With ωB97M-V//r²SCAN+rVV10, we obtain for the etch step (*O)3Si(OH) + HF(g) + NH3(g) → (*O)2SiF(OH) + *OH + NH3(g) (HF breaking the Si-O back bond, with NH3 as the proton's relay) on amorphous SiO2 with 4.1 OH per nm² (at a site where one Si atom starts bonded to O at 1.60, O at 1.63, O at 1.64, O at 1.64 Å, 1.45 nm² cell) (remark: not checked against measurements; a better way to the gas may need less; one patch of a glass that a learned potential made; one site of one small amorphous model; the surface is metastable, as it has a lower form) a reaction energy of the product desorption step of 0.65 eV.